Li2Ni4TeO8 (#139) was studied in r2SCAN+U, where its maximum altermagnetic spin splitting equals 0.14 eV, its average AM spin splitting equals 0.020 eV and its energy gain of the most stable altermagnetic configuration over the lowest non-altermagnetic one equals 23.6 meV per magnetic atom.

NaMnHO (I212121) was studied in HSE06, where its calculated band gap Eg equals 3.26 eV.